Sc2PCl2Br (P2/m) | PBE+D3(BJ) (remark: doubtful) | directionally averaged hole effective mass (harmonic mean): 2.558 m₀
BaSrTiSnO₆ (Pmmm) | DFT-LDA | directionally averaged hole effective mass (harmonic mean): 1.049 m₀
YAlPAs (R3m) | DFT (r2SCAN) (remark: doubtful) | directionally averaged hole effective mass (harmonic mean): 1.342 m₀
rock-salt silver chloride, ε = +1.5% along [110], all other strain components zero | GFN1-xTB (tight binding) (remark: doubtful) | directionally averaged hole effective mass (harmonic mean): 0.976 m₀
NaCaLaI₆ (P312) | r2SCAN+rVV10 | directionally averaged hole effective mass (harmonic mean): 0.887 m₀
GaAlO₃ (C2/m), same cell size and shape as InAlO₃ | DFT (PBE) (remark: doubtful) | directionally averaged hole effective mass (harmonic mean): 2.352 m₀
titanium dioxide (P4₂/nmc), P = 8 GPa | DFT (PBE) (remark: doubtful) | directionally averaged hole effective mass (harmonic mean): 1.110 m₀ [measured: TiO2 (anatase, I41/amd) at ambient pressure: hole mass = 0.8 m_e (298 K)]
WMoSe₄ (P6̄m2), (0001) biaxial strain, ε = +1.6% | vdW-DF | directionally averaged hole effective mass (harmonic mean): 0.775 m₀
hexagonal boron nitride, ε = +1.6% along [11̄00], all other strain components zero | DFT (r2SCAN) (remark: doubtful) | directionally averaged hole effective mass (harmonic mean): 1.022 m₀
HfSiO4 (P-6m2) | AM05 (remark: doubtful) | directionally averaged hole effective mass (harmonic mean): 2.145 m₀
Cu₃VSe₂S₂ (Cmm2), (010) biaxial strain, ε = -1.2% | DFT (r2SCAN) | directionally averaged hole effective mass (harmonic mean): 0.617 m₀ | energy relative to the unstrained structure: 1.827 meV/atom | mean biaxial stress (tension positive): -1.045 GPa
In3GaP4 (R3m), -0.8% biaxial strain in the (0001) plane | LAK | directionally averaged hole effective mass (harmonic mean): 0.252 m₀
Cd₄S₃Se (Pm) | DFT (r2SCAN) | directionally averaged hole effective mass (harmonic mean): 0.365 m₀
ScInAl₂O₆ (R3), biaxially strained by +2% in the (101̄0) plane, cell otherwise fixed | DFT (PBEsol) (remark: doubtful) | directionally averaged hole effective mass (harmonic mean): 2.101 m₀ | energy relative to the unstrained structure: 9.225 meV/atom
Zr₂GeSiO₈ (I4̄), (100) biaxial strain, ε = +1% | DFT (PBE) | directionally averaged hole effective mass (harmonic mean): 1.528 m₀ | energy relative to the unstrained structure: 1.899 meV/atom | mean biaxial stress (tension positive): 3.199 GPa
Y₂Al₃BN₆ (P3m1), same cell size and shape as In₂Al₃BN₆ | DFT (PBE) | directionally averaged hole effective mass (harmonic mean): 0.923 m₀
In₄Se₃S (P3m1) | r2SCAN+D3(BJ) | directionally averaged hole effective mass (harmonic mean): 0.260 m₀
Mg₂Zn₂TeSe₃ (Fmm2) | DFT (PBE) | directionally averaged hole effective mass (harmonic mean): 0.359 m₀
NaLiNb2O6 (R3), +3% uniaxial strain along [0001] | WC | directionally averaged hole effective mass (harmonic mean): 2.846 m₀
monoclinic HfO2 (P21/c), +1.5% uniaxial strain along [010] | DFT (PBE) | directionally averaged hole effective mass (harmonic mean): 2.551 m₀ | energy relative to the unstrained structure: 2.107 meV/atom | uniaxial normal stress (compression negative): 4.039 GPa
Al₅PAs₄ (R3m), same cell size and shape as Ga₅PAs₄ | DFT (PBEsol) | directionally averaged hole effective mass (harmonic mean): 0.265 m₀
SnPtS₄ (P3̄m1) | PBE+D3(BJ) | directionally averaged hole effective mass (harmonic mean): 1.325 m₀
1T-SnSe2 (P-3m1), +3.6% shear strain between [1-100] and [0001] | DFT-LDA (remark: doubtful) | directionally averaged hole effective mass (harmonic mean): 0.980 m₀
CsKO (F4̄3m) | DFT (r2SCAN) | directionally averaged hole effective mass (harmonic mean): 2.220 m₀
Pb₃SnTi₂O₉ (P4mm) | PBE+U | directionally averaged hole effective mass (harmonic mean): 0.700 m₀
PbZnO₂ (P4mm), uniaxial strain ε = +1.2% along [110] | DFT-LDA (remark: doubtful) | directionally averaged hole effective mass (harmonic mean): 0.838 m₀
ScAl₃B₂N₆ (P3m1) | DFT (PBE) | directionally averaged hole effective mass (harmonic mean): 0.771 m₀
SnGeO₂ (P4mm) | r2SCAN+rVV10 | directionally averaged hole effective mass (harmonic mean): 1.076 m₀
CuGaSiO₄ (I2₁2₁2₁), P = 3 GPa | DFT (r2SCAN) (remark: doubtful) | directionally averaged hole effective mass (harmonic mean): 8.009 m₀
BaCu2O2 (I41/amd), -4.5% biaxial strain in the (100) plane | DFT (PBE) | directionally averaged hole effective mass (harmonic mean): 0.809 m₀ | energy relative to the unstrained structure: 35.38 meV/atom
SrCaTi₂O₆ (I4̄2m) | r2SCAN+D3(BJ)-ATM (remark: doubtful) | directionally averaged hole effective mass (harmonic mean): 1.802 m₀
orthorhombic zinc germanium nitride (Pna2₁), (010) biaxial strain, ε = +1.2% | DFT (PBE) | directionally averaged hole effective mass (harmonic mean): 0.437 m₀ | energy relative to the unstrained structure: 3.349 meV/atom | mean biaxial stress (tension positive): 3.901 GPa